Simulation summary

compound  case  method  remark  Eth (thermochemical, 0 K) [eV]
gas-phase EI fragmentation pathway RuCl3Br + e⁻ → RuCl3 + Br⁺ + 2e⁻  -  ωB97M-V//ωB97X-D3(BJ)  not checked against measurements; a ground state's spin is unsure  13.53
gas-phase DEA channel P(CF3)2 + e⁻ → P(CF3)⁻ + CF3  -  B2GP-PLYP-D3(BJ)//ωB97X-D3(BJ)  not checked against measurements  0.90
gas-phase dissociative electron attachment e⁻ + MoCpMe2 → MoMe2 + Cp⁻  -  ωB97M-V//ωB97X-D3(BJ)  not checked against measurements; a ground state's spin is unsure  1.56
gas-phase dissociative ionization e⁻ + Hf(NMe2)(OH)2 → Hf(NMe2)(OH) + OH⁺ + 2 e⁻  -  B2GP-PLYP-D3(BJ)//ωB97X-D3(BJ)  not checked against measurements  18.41
gas-phase ion-pair formation e⁻ + FeMe2 → FeMe⁺ + CH3⁻ + e⁻  -  r2SCAN-D4//ωB97X-D3(BJ)  not checked against measurements  9.57
the gas-phase dissociative ionization e⁻ + GaMe(NH3) → Ga(NH3) + CH3⁺ + 2 e⁻  -  PBE0-D3(BJ)//ωB97X-D3(BJ)  not checked against measurements  12.53
dissociative electron attachment to gas-phase V(SH)4 forming SH⁻ and V(SH)3  -  PBE0-D3(BJ)//ωB97X-D3(BJ)  not checked against measurements  0.37
gas-phase dissociative ionization e⁻ + nBuOH → CH3CH2CH2CH2O + H⁺ + 2 e⁻  parent molecule: 1-butanol  r2SCAN-D4//ωB97X-D3(BJ)  -  17.73
gas-phase dissociative electron attachment e⁻ + AsH2Et → AsH2 + C2H5⁻  -  PBE0-D3(BJ)//ωB97X-D3(BJ)  not checked against measurements  2.89
gas-phase DEA channel AlH2(PH3) + e⁻ → AlH2⁻ + PH3  -  ωB97M-V//ωB97X-D3(BJ)  not checked against measurements  -0.61
the gas-phase dissociative electron attachment e⁻ + TiCl3(NSi2H6) → TiCl2(NSi2H6) + Cl⁻  -  ωB97M-V//ωB97X-D3(BJ)  not checked against measurements  0.29
the gas-phase dissociative ionization e⁻ + GeHBr → GeBr⁺ + H + 2 e⁻  -  PBE0-D3(BJ)//ωB97X-D3(BJ)  not checked against measurements  10.00
gas-phase dissociative electron attachment e⁻ + InH(NMe2) → In(NMe2) + H⁻  -  B2GP-PLYP-D3(BJ)//ωB97X-D3(BJ)  not checked against measurements  0.42
gas-phase DI channel e⁻ + CH2CN → 2e⁻ + CH2C⁺ + N  parent molecule: cyanomethyl radical  r2SCAN-D4//ωB97X-D3(BJ)  not checked against measurements  17.80
polar dissociation of an isolated MoSCl molecule to MoS⁺ and Cl⁻ by electron impact  -  PBE0-D3(BJ)//ωB97X-D3(BJ)  not checked against measurements  8.29
the gas-phase dissociative electron attachment e⁻ + NbOBr2 → NbOBr⁻ + Br  -  ωB97M-V//ωB97X-D3(BJ)  not checked against measurements  2.37